Calculated properties

With r2SCAN meta-GGA, we obtain for PdTmAs [Pnma] a formation energy of -1.31 eV per atom.